| formula | space group | system | theory | result |
|---|---|---|---|---|
| InSiTe₃ | #162 | Cd_In, substituted fraction x = 1/6 | rev-vdW-DF2 | calculated highest occupied to lowest unoccupied eigenvalue gap 0.000 eV |
| La₃As₂S | #164 | - | DFT (PBEsol) | C33 110.3 GPa; C44 62.93 GPa; Hill-averaged Poisson ratio 0.261; speed of sound (longitudinal, polycrystalline) 4.700 km s⁻¹; isotropic aggregate V_S 2.675 km s⁻¹; θ_D from the mean sound velocity 294.4 K |